{"compound": "the aqueous equilibrium [Ba(H2O)9]²⁺ + C5H7O2⁻ ⇌ [Ba(C5H7O2)(H2O)7]⁺ + 2 H2O", "system": "ligand, in any protonation state: acetylacetonate", "method": "r2SCAN-D4/SMD//B3LYP-D4 with no outer waters", "remark": "the same calculation in ωB97M-V/SMD missed its lab check; the method's mean absolute error on like measurements is 8.8 log units", "log10 of the stability constant at 25 °C": 5.8}
{"compound": "(0001) LaF3", "system": "reaction La* + 3 F* + CH3CN(g) → La vacancy + LaF3(CH3CN)(g) at a top La atom (originally bonded to 9 F), 1.33 nm² surface cell", "method": "RPBE//r2SCAN+rVV10", "remark": "not checked against measurements", "overall reaction energy, normalized per atom removed [eV]": 2.31}
{"compound": "F on O's site in amorphous In-Zn oxide (In:Zn = 2:1)", "system": "at an O site originally bonded to Zn at 2.09 Å, In at 2.15 Å, In at 2.17 Å, In at 2.21 Å, Fermi level at the conduction band minimum, against ½F2 and ½O2", "method": "HSE06", "remark": "a learned potential made the glass; not checked against measurements; one site in one model", "defect formation energy E^f[X^q] for q = +1 [eV]": -1.47}
{"compound": "gas-phase dissociative electron attachment e⁻ + SiH(OEt)3 → SiH(OEt)2 + OEt⁻", "method": "r2SCAN-D4//ωB97X-D3(BJ)", "remark": "not checked against measurements", "thermochemical onset at 0 K [eV]": 3.35}
{"compound": "the aqueous cleavage of the Si-O bond of Si(OSiH3)2F-OSiH3 (a cluster model of SiO2) by HF with H3O⁺", "system": "3 further explicit waters, etchant at 1 mol/L, its parts already together, associative path", "method": "DLPNO-CCSD(T)/CBS//B3LYP-D4 plus ωB97M-V/SMD solvation", "remark": "this method missed its lab check", "Gibbs free energy of the reactant complex relative to the separated reactants at 25 °C [kJ/mol]": 36.2, "Gibbs free energy of the first transition state (Si-F bond formation and H transfer) relative to the separated reactants at 25 °C [kJ/mol]": 76.2, "free energy of intermediate 1 (adduct) at 25 °C with respect to the separated reactants [kJ/mol]": 62.0, "Gibbs energy ΔG of transition state 2 (transfer of hydrogen) relative to the infinitely separated reactants at 25 °C [kJ/mol]": 64.5, "relative free energy at 25 °C of the adduct formed as the second intermediate, with the sum of the isolated reactants set to zero [kJ/mol]": 53.9, "ΔG of the product complex vs. separated reactants (25 °C) [kJ/mol]": 26.4}
{"compound": "dissociative attachment process e + RuO2H2 → O⁻ + Ru(O)H2 in the gas phase", "method": "CCSD(T)//ωB97X-D3(BJ)", "remark": "not checked against measurements; some of this molecule's thresholds have a large triples correction", "thermochemical onset at 0 K [eV]": 4.28}
{"compound": "gaseous TiCp(NMe2)", "system": "name: (cyclopentadienyl)(dimethylamido)titanium", "method": "B2GP-PLYP-D3(BJ)//ωB97X-D3(BJ)", "remark": "not checked against measurements; a ground state's spin is unsure; more diffuse functions might bind the anion more", "EA_adiab [eV]": 0.09, "vertical detachment energy of the anion [eV]": 0.14}
{"compound": "CsRu2As2", "space_group": "I4/mmm, no. 139", "system": "cell and coordinates from the r²SCAN meta-GGA", "method": "LAK", "⟨vF⟩ [×10⁵ m/s]": 4.11}
{"compound": "(Gd, F) co-doped rutile TiO2 with 1 Gd replacing Ti and 1 F replacing O in 8 formula units", "system": "stress-free P1 phase, most stable arrangement tested, ideal rutile frame with a ≤ b, single-domain state at fixed strain and 0 K", "method": "PBEsol", "remark": "the same calculation in r2SCAN+rVV10 missed its lab check; the cell is polar, so this may be a frozen ferroelectric's response; undoped rutile TiO2 comes out much too soft", "large-signal εr (E ∥ c, ±1 MV/cm)": 51.7, "induced dipole moment per unit volume at 1 MV/cm along +c or −c, whichever is dielectrically stiffer [μC/cm²]": 4.38, "energy storage density at 1 MV/cm in the stiffer direction along the c axis [J/cm³]": 2.17, "change in c-axis polarization on applying 1 MV/cm along c with the softer polarity [μC/cm²]": 4.60, "stored energy density W at E = 1 MV/cm (E ∥ c, softer sense) [J/cm³]": 2.32}
{"compound": "O dangling bond (backed by one Ge) near the interface of GeO2 on Ge(001)", "system": "5.0 Å into the a-GeO2 from interface 2", "method": "HSE06", "remark": "one site in one model; one charge is only metastable; this method missed its lab check", "defect level (0/-1) above EV of germanium [eV]": -0.09, "trap level depth Ec − Et for the 0/-1 transition, relative to Ec of germanium [eV]": 0.76, "0/-1 CTL referenced to the VBM of amorphous GeO2 [eV]": 3.22, "(0/-1) charge transition level below the CBM of amorphous GeO2 [eV]": 1.96}
{"compound": "reaction MoCp(CO)2(NO)* → MoCp(CO)(NO)* + CO* on Mo(111)", "method": "rev-vdW-DF2", "remark": "it probably has a faster way to split", "Mo-C separation at the saddle point for the dissociating bond [Å]": 2.63, "magnitude of the imaginary vibrational wavenumber at the saddle point, slab kept rigid [cm-1]": 120, "q_ads(TS), net Bader charge [e]": -2.82, "zero-point energy correction to the forward activation energy [eV]": -0.03}
{"compound": "free pair of neutral yttrium and tantalum atoms", "system": "lowest state found, E(AB) − E(A) − E(B)", "method": "scalar-relativistic Hartree-Fock", "remark": "not checked against measurements", "interaction energy at a separation of 0.8 Å [eV]": 588.5, "interaction energy at a separation of 0.9 Å [eV]": 364.0, "interaction energy at a separation of 1 Å [eV]": 228.8}
{"compound": "surface reaction CF3CO_ads → CCF3_ads + O_ads on single-crystal Ir(111)", "method": "RPBE//rev-vdW-DF2", "activation energy (Ea) relative to the adsorbed reactant state [eV]": 1.62}
{"compound": "α-cristobalite SiO2(101) with 4.9 single silanols per nm²", "system": "Hf atom (in C7H12HfN; bonded to H, N and 5 C, and to O of the surface) of the adsorbed product of the step O-Hf(C5H5)(NMe2)2* + H2 → O-HfH(C5H5)(NMe2)* + HNMe2 (earlier: HfCp(NMe2)3 binds at O-H and loses NMe2 as HNMe2), coverage 0.61 per nm²", "method": "PBEsol ΔSCF on r2SCAN+rVV10 geometries", "remark": "not checked against measurements; the product may have lower forms; less sure for a transition metal in a compound", "Hf 4f7/2 core-electron binding energy shift (ΔCEBE) from Hf attached to 3 N and 5 C in gaseous (C5H5)Hf[N(CH3)2]3 [eV]": 1.10}
{"compound": "HfO2/nitrided SiO2/Si(001)", "system": "Si atom (bonded to 4 Si at 2.35 to 2.40 Å; 1.6 Å into the Si from the Si/SiO2 interface at the channel's upper face) in a stack", "method": "r2SCAN ΔSCF on HSE06 geometries", "remark": "atoms' shifts narrowly missed their lab check; one small model of the interface; the frozen core made Si's shifts 12% too large in test molecules", "Si 2p core-electron binding energy shift (ΔCEBE), with the average inside the silicon set to zero [eV]": -0.04}
{"compound": "dissociative attachment process e + GeCl2(NH2)2 → Cl⁻ + GeCl(NH2)2 in the gas phase", "method": "PBE0-D3(BJ)//ωB97X-D3(BJ)", "remark": "not checked against measurements", "thermochemical onset at 0 K [eV]": 0.53}
{"compound": "Mo in place of one Si atom 3.1 Å below the Si-terminated C54-TiSi2(111) surface", "system": "axes a < b < c", "method": "r2SCAN+rVV10 on rescaled rev-vdW-DF2 geometries", "remark": "the same calculation in rev-vdW-DF2 missed its lab check on pure metals; the clean surface is partly reconstructed", "substitutional energy of Mo at the Si site (μ_Mo and μ_Si from the pure solids) [eV]": 1.09, "impurity segregation energy, E(this site) − E(same site type 4.4 Å deep) [eV]": -0.58}
{"compound": "aqueous [Cu(C3H4N2)(OH)]", "system": "linear, singlet, ligand bound by 1 ring N, protonated at ring N; ligand, in any protonation state: imidazole", "method": "B3LYP-D4/C-PCM with no outer waters", "largest harmonic vibrational wave number ν̃ [cm-1]": 3799}
{"compound": "reaction Ru(acac)2(CO)2(g) → Ru(s) + 3 C2H2(g) + 6 CO(g) + 4 H2(g)", "system": "acac: acetylacetonate", "method": "r2SCAN+rVV10//rev-vdW-DF2", "remark": "this method missed its lab check, putting depositions too far uphill", "electronic reaction energy ΔEr [eV]": 16.95, "Gibbs free energy of reaction at 200 °C and 1 bar partial pressure of each gas [eV]": 6.94, "Gibbs free energy of reaction at 300 °C and 1 bar partial pressure of each gas [eV]": 5.17, "Gibbs free energy of reaction at 400 °C and 1 bar partial pressure of each gas [eV]": 3.40}
{"compound": "wurtzite Al0.67Sc0.33N with Ga on 25% of the cation sites", "system": "stress-free, one quasi-random Al20Sc16Ga12N48 cell, uniform polarization reversal through the layered hexagonal structure", "method": "LDA", "remark": "not checked against measurements", "polarization reversal barrier [meV per formula unit]": 100.2, "ΔE between final and initial polarization states, E_final − E_initial, with dopants kept on their original sites [meV per formula unit]": 0.5}
{"compound": "O-vacancy center near the interface of a nitrided SiO2 gate dielectric on polar-oriented 4H-SiC", "system": "C-face 4H-SiC(000-1) with nitrided SiO2, site bonded to 2 Si in the amorphous SiO2, 5.4 Å from interface 2", "method": "HISS", "remark": "one site in one model; a metastable level in HSE06; a lower state of another sort isn't counted; not converged with the cell's size; the same calculation in HSE06 missed its lab check", "defect level (+2/+1) above EV of 4H-SiC [eV]": 1.27}
{"compound": "gas-phase dipolar dissociation e⁻ + MoH(CO)4 → MoH(CO)3⁻ + CO⁺ + e⁻", "method": "PBE0-D3(BJ)//ωB97X-D3(BJ)", "remark": "not checked against measurements", "thermochemical onset at 0 K [eV]": 12.69}
{"compound": "reaction Al(C2H5)2(Cp)* → Al(C2H5)(Cp)* + C2H5* on Al-terminated Al3Ti(110)", "method": "r2SCAN+rVV10//rev-vdW-DF2", "remark": "the same calculation in rev-vdW-DF2 missed its lab check; the barrier may be far too high, as the path may not begin at the reactant's lowest pose; the saddle is mainly another motion than the bond's breaking", "activation energy (Ea) relative to the adsorbed reactant state [eV]": 0.66, "ETS − E(gas-phase reactant) [eV]": -0.47}
{"compound": "amorphous In-Ga-Zn oxide (In:Ga:Zn = 4:2:3)", "system": "O atom (bonded to 2 In and 1 Ga; 2.87 Å from the defect) at an O vacancy holding one H (charge +1; as H on metal; the missing O was bonded to 3 In; nearest metals In at 2.0 Å, In at 2.2 Å, In at 2.2 Å, Ga at 3.0 Å and Zn at 3.1 Å)", "method": "r2SCAN", "remark": "such values missed their lab check; a learned potential made the glass", "¹⁷O C_Q [MHz]": 4.54, "electric-field-gradient (EFG) asymmetry η": 0.73}
{"compound": "5-atom palladium nucleus on the surface of monolayer WSe2", "system": "unreacted with the surface", "method": "rev-vdW-DF2", "remark": "the same calculation in r2SCAN+rVV10 missed its lab check", "energy of the heaped or upright form less the flat-lying form [eV]": -0.41}
{"compound": "Re", "space_group": "P6_3/mmc, no. 194", "system": "vacancy-mediated Mo diffusion, Re-site substitutional–vacancy pair, vacancy also on the Re site", "method": "RPBE on r2SCAN geometries", "remark": "not checked against measurements", "migration barrier within the (001) plane [eV]": 1.56, "upper bound on the barrier to 3D long-range migration, Em [eV]": 1.63, "highest saddle-point energy for solute jumps, relative to the most stable solute–vacancy pair [eV]": 0.78, "impurity–vacancy binding energy (positive if attractive) [eV]": 0.12}
{"compound": "amorphous TiO2 with 4.1 OH per nm²", "system": "reaction [C4H11O3P]* + Ru(tmm)(CO)3 → [C4H11O3P]Ru(tmm)(CO)2* + CO (Ru(tmm)(CO)3 = tricarbonyl(trimethylenemethane)ruthenium) at a full inhibitor layer of butylphosphonic acid (bound by BuPO3H2 + OH* → PC4H10O3* + H2O; 3.4 per nm²), 1.46 nm² cell", "method": "HSE06-D3(BJ)//r2SCAN+rVV10", "remark": "not checked against measurements; one patch of a glass that a learned potential made", "reaction energy before product desorption, relative to the separated reactants [eV]": 0.63}
{"compound": "amorphous Si3N4 with 4.3 NH2 and 4.3 NH per nm²", "system": "reaction N-H* + SiMe3(NMe2) → N-SiMe3* + HNMe2 (SiMe3(NMe2) = (dimethylamino)trimethylsilane), 1.16 nm² cell, gas at 10 Pa", "method": "transition-state theory on rev-vdW-DF2//r2SCAN+rVV10", "remark": "this method missed its lab check on sticking probabilities; its edge-sharing tetrahedra may be unusually reactive; one patch of a glass that a learned potential made; the slab has a lower form", "activation energy for reaction out of the adsorbed state from the Arrhenius equation at 250 °C [eV]": 1.28, "common logarithm of the forward reaction rate coefficient (per second, from the adsorbed state) at 250 °C": -1.0, "log10 of the rate constant of the reverse reaction in s⁻¹ at 250 °C": -2.6, "log10 of the reaction probability at 250 °C": -13.7}
{"compound": "H_i in low-density a-InGaZnO4 (ρ = 4.75 g/cm³)", "system": "total charge -1, hydroxyl with metal–O distances 2.07 Å (Ga), 2.15 Å (Zn), 2.46 Å (In), H lying 2.47 Å from the nearest other O", "method": "r2SCAN", "remark": "a learned potential made the glass; this method's wavenumbers just missed their lab check", "ν_O-H (harmonic) [cm-1]": 3693, "length of the O–H bond [Å]": 0.970, "net atomic charge of H from Bader analysis [e]": 0.57}
{"compound": "interstitial oxygen in amorphous indium gallium oxide (In:Ga = 1:1)", "system": "at a site where it rests at charge 0 as a peroxide ion, with O bonded to In at 2.19 Å, In at 2.24 Å, Ga at 2.33 Å, and O bonded to Ga at 1.87 Å, In at 2.36 Å, Fermi level at the conduction band minimum, against ½O2", "method": "HISS", "remark": "a learned potential made the glass; not checked against measurements, and a related check on crystals missed; one site in one model", "defect formation energy E^f[X^q] for q = 0 [eV]": 1.24, "defect formation energy E^f[X^q] for q = -2 [eV]": -1.23}
{"compound": "gas-phase reaction CH3CH2SH + Si(NH2)(OSiH3)3 → NH3 + Si(OSiH3)3(SCH2CH3)", "system": "second reactant: a molecular model of an amino group on oxide; surface modeled: silicon oxynitride", "method": "transition-state theory with Eckart tunneling on PW6B95-D3(BJ)//ωB97X-D3(BJ)", "remark": "not checked against measurements", "log10 k_HPL at 100 °C (k in cm³/molecule/s)": -30.9, "log10 k_HPL at 200 °C (k in cm³/molecule/s)": -28.0, "log10 k_HPL at 300 °C (k in cm³/molecule/s)": -26.1, "log10 k_HPL at 400 °C (k in cm³/molecule/s)": -24.8}
{"compound": "oxidative attack of aqueous HO2⁻ on the Ge–Si bond of the Ge(OH)2F–SiH3 cluster model of SiGe", "system": "3 more waters included explicitly, 1 mol dm⁻³ etchant, oxidation proceeds stepwise", "method": "ωB97M-V/SMD//B3LYP-D4", "remark": "this method missed its lab check; the change with temperature is unreliable; ωB97M-V's barriers for Ge and SiGe are far above those from measured etch rates", "overall free-energy barrier ΔG‡ (80 °C, largest climb from the reactants or any earlier minimum) [kJ/mol]": 84.2, "log10 of the per-bond transition state theory rate in s⁻¹ at 80 °C in 1 M etchant": 0.4}